Computed values

Compound	Space group	System	Functional	Remark	Result
gaseous SnH3(OiPr)	-	name: trihydrido(isopropoxo)tin	G0W0@ωB97X-D3(BJ)//ωB97X-D3(BJ)	-	electron binding energy of occupied level 1, numbered downward from the highest with degenerate levels taken together 9.9 eV
MoN	Pnma	Be migration by the vacancy mechanism, on Mo's site, paired with a vacancy of Mo, axes b < c < a, rich limits set by the pure elements or spontaneous vacancies, ignoring other compounds	optB86b-vdW on r2SCAN geometries	the same calculation in r2SCAN missed its lab check; the perfect host can distort, which makes this less sure; a structure wasn't relaxed in its final electronic state; diffusion in real samples may be far faster	activation energy for diffusion including vacancy formation in the molybdenum-rich limit 3.15 eV; activation energy for diffusion including vacancy formation in the nitrogen-rich limit 2.08 eV